First-principles data

Mg4CuGa (I422, tetragonal) / PET-OMat-S (machine-learned potential) (remark: without LO-TO splitting) / top zone-centre optical mode: 256 cm^-1
RhCu2 (C2/m, monoclinic) / r2SCAN (remark: without LO-TO splitting) / top zone-centre optical mode: 256 cm^-1
Mg2BrI3 (Pm, monoclinic), +1.5% uniaxial strain along [010] / rVV10 (remark: without LO-TO splitting) / top zone-centre optical mode: 255 cm^-1
V2WTi2 (R-3m, rhombohedral) / PBEsol (remark: without LO-TO splitting) / top zone-centre optical mode: 258 cm^-1
Nb2O5 (C2/m) / r2SCAN (remark: without LO-TO splitting) / top zone-centre optical mode: 968 cm^-1; vs experimental value: highest zone-centre phonon 995 cm⁻¹ (N, 298 K)
Ge2Sb2S2Te3 (R3m) / rVV10 (remark: without LO-TO splitting) / top zone-centre optical mode: 223 cm^-1
Ga5Sc3N8 (P3m1, trigonal) / PET-OMAD-S (machine-learned potential) (remark: without LO-TO splitting) / top zone-centre optical mode: 686 cm^-1
KLu2NbO6 (C2/m) / r2SCAN (remark: without LO-TO splitting) / top zone-centre optical mode: 800 cm^-1
Cs2PtS2 (Immm, orthorhombic) / WC (remark: without LO-TO splitting) / top zone-centre optical mode: 346 cm^-1
As2SSe2 (R-3m, rhombohedral), -3% biaxial strain in the (0001) plane / vdW-DF-cx (remark: without LO-TO splitting) / top zone-centre optical mode: 274 cm^-1
Hg2SSe (I-42d) / Stillinger-Weber (force field) (remark: without LO-TO splitting) / top zone-centre optical mode: 341 cm^-1
Al2Se5 (C2/m, monoclinic) / LDA (remark: without LO-TO splitting) / top zone-centre optical mode: 448 cm^-1